First-principles data

GGA-PBEsol run on CuCoSnSe4 (Imma) finished: lowest optical-branch frequency at the BZ center (negative for an imaginary mode) = 50.80 cm^-1
r²SCAN run on Pd12AuSn3 (No. 123) finished: reflectivity at 589 nm = 62.85 %, optical constant n at 589 nm = 2.784, k (589 nm) = 3.957, k (193 nm) = 1.595
SG4 run on Rb2PbSn2Se4 (No. 12) (remark: doubtful) finished: me* = 0.30 m0
PBEsol+SOC run on CoPt2In3 (P-3m1) finished: DOS within ~0.2 eV of EF = 0.609 states/eV per atom, largest single-site spin moment (m_max) = 1.094 μ_B, highest atom-resolved orbital moment mL in absolute value = 0.094 μ_B